fcc Cu(001) / Al-terminated θ-CuAl2(001) junction, stack given from the bottom upwards, 29:5 matched surface cells, coherency strain up to 0.7%, azimuthal misorientation 3° between successive crystals' close-packed rows; LAK + Landauer transport (remark: the same calculation in r2SCAN missed its lab check on sharp joins of pure metals; an idealized interface); area-specific resistance 1.00 fΩ m²; ⟨R⟩ for electrons impinging from the bottom Cu lead 53.1 %; mean reflection probability, electrons incident from upper CuAl₂ 51.1 %; areal Landauer conductance 0.5196 ×10¹⁵ S/m²
fcc Cu(111) / Zr-terminated CuAl2-type Zr2Si(110) junction, stack given from the bottom upwards, 13:3 matched surface cells, coherency strain up to 1.4%, azimuthal misorientation 11° between successive crystals' close-packed rows; r²SCAN + Landauer transport (remark: this method missed its lab check on sharp joins of pure metals; an idealized interface); area-specific resistance 3.86 fΩ m²; ⟨R⟩ for electrons impinging from the bottom Cu lead 85.0 %; mean reflection probability, electrons incident from upper Zr₂Si 43.8 %; areal Landauer conductance 0.1669 ×10¹⁵ S/m²